Simulation summary

| crystal | space group | system | theory | remark | computed band gap [eV] | experimental value |
|---|---|---|---|---|---|---|
| γ′-Ni$_{3}$Al | - | - | DFT (PBE) | - | 0.00 | band gap 0 eV (Cu3Au type, a metal, no gap) |
| SrCaPdO$_{3}$ | #44 | - | r2SCAN+rVV10 | - | 0.68 | - |
| Hg$_{2}$InTaO$_{6}$ | #148 | - | HSE06 hybrid DFT | - | 2.57 | - |
| elpasolite Cs$_{2}$KYF$_{6}$ | - | - | HSE06 hybrid DFT | - | 8.76 | - |
| CsCl-type YbPd | - | - | r2SCAN+rVV10 | - | 0.00 | band gap 0 eV (CsCl-type, a metal, no gap) |
| RhGe$_{2}$ | #64 | - | r2SCAN meta-GGA | - | 0.00 | - |
| CsPt$_{3}$Ag$_{2}$ | #191 | - | DFT (PBE) | - | 0.00 | - |
| Tl2BiCu3Se4 | P21/m | - | r2SCAN+rVV10 | - | 0.15 | - |
| MgICl | P-3m1 | - | DD-RSH-CAM with spin-orbit coupling | - | 4.77 | - |
| chalcopyrite ZnSiAs2 | I-42d | - | HSE06 hybrid DFT | - | 1.77 | band gap 1.7 eV (chalcopyrite, 298 K) |
| CeHf$_{2}$O$_{6}$ | #59 | - | HSE06 hybrid DFT | - | 4.01 | - |
| ZrPt$_{2}$P$_{2}$ | #164 | - | r2SCAN meta-GGA | - | 0.00 | - |
| TaO(PO4) | Cc | - | HSE06 hybrid DFT | - | 5.30 | - |
| Na2Cu4S3 | C2/m | - | HSE06 hybrid DFT | - | 0.78 | - |
| YAgSe$_{2}$ | #19 | - | HSE06 hybrid DFT | - | 2.05 | - |
| Mg$_{4}$RhPt | #123 | - | r2SCAN meta-GGA | - | 0.00 | - |
| YNi4Cu | P63/mmc | - | r2SCAN meta-GGA | - | 0.00 | - |
| KHo(CO3)2 | C2/c | - | HSE06 hybrid DFT | 4f levels left out | 6.28 | - |
| Cs$_{2}$TeSe$_{3}$ | #62 | - | HSE06 hybrid DFT | - | 2.36 | - |
| ZrNiH | Cmcm | - | r2SCAN+rVV10 | - | 0.00 | - |
| Ni$_{3}$Bi$_{2}$Sb$_{2}$ | #164 | - | r2SCAN meta-GGA | - | 0.00 | - |
| SmTiO$_{3}$Cl | #12 | - | HSE06 hybrid DFT | 4f levels left out | 4.99 | - |
| Tl$_{2}$TeI$_{4}$ | #139 | - | r2SCAN+rVV10 | - | 1.26 | - |
| Cs$_{3}$(HF$_{2}$)$_{2}$I | #38 | - | r2SCAN+rVV10 | - | 3.90 | - |
| ZnS$_{2}$ | #113 | - | DD-RSH-CAM with spin-orbit coupling | - | 3.41 | ZnS2 (Pa-3): band gap 2.7 eV |
| La4Ni2CdSn | I4/mcm | - | r2SCAN meta-GGA | - | 0.00 | - |
| Bi$_{2}$TeO$_{6}$ | #64 | - | HSE06 hybrid DFT | - | 2.84 | - |
| Pb$_{4}$Sn$_{2}$Ta$_{2}$O$_{13}$ | #44 | - | r2SCAN+rVV10 | - | 1.82 | - |
| Na$_{3}$Sc$_{2}$(PO$_{4}$)$_{3}$ | #15 | start: r²SCAN | GW (G₀W₀@r2SCAN) | - | 8.61 | - |
| cubic PbZrO3 | Pm-3m | - | r2SCAN+rVV10 | - | 2.84 | - |
| Zr2TlC | P63/mmc | - | r2SCAN+rVV10 | - | 0.00 | - |
| Tl$_{2}$CuAlS$_{3}$ | #8 | - | HSE06 hybrid DFT | - | 1.26 | - |